Computed values

Crystal & Space group & Case & Method & Remark & Result \\
\hline
zinc-blende ZnSe & F-43m & Ir on Zn's site & r²SCAN & this charge state isn't settled & QTAIM charge of the Ir atom with the defect in the +1 charge state 0.29 e \\
zinc-blende CdS & F-43m & Ir on Cd's site & r²SCAN & - & QTAIM charge of the Ir atom with the defect in the +3 charge state 0.68 e; QTAIM charge of the Ir atom with the defect in the +2 charge state 0.64 e; QTAIM charge of the Ir atom with the defect in the 0 charge state 0.49 e \\